First-principles data

According to GGA-PBEsol, Ti₃VAl₂N₂ in #156 has a heat of formation of -1.2 eV per atom.